Simulation summary

Sr2Bi2O7 [Imma]
functional: HSE06
calculated Eg (direct): 1.79 eV
calculated electronic band gap Eg with SOC included: 1.69 eV

LaYIrO5 [P21]
functional: r²SCAN+rVV10
E_f: -2.73 eV per atom

BiSi2Se6 [P21/c]
functional: r²SCAN+rVV10
ρ: 4.76 g/cc
energy relative to competing phases: 39 meV atom⁻¹
E_coh per atom: 3.57 eV per atom

Ag2MgO2 [P-1]
functional: r²SCAN+rVV10
mean atomic volume: 13.7 Å3/atom

Zr6Ta2WTc7C8 [Pmm2]
functional: r2SCAN
mean atomic volume: 13.2 Å3/atom

Mg2(SO4)S [P2/c]
functional: r²SCAN+rVV10
E_f: -2.01 eV per atom

Ti4RuGe [P-3m1]
functional: r2SCAN
mean atomic volume: 15.5 Å3/atom

Mn2Co4SiAs [I41/amd], (101)-oriented surface
functional: r2SCAN
electron work function: 4.11 eV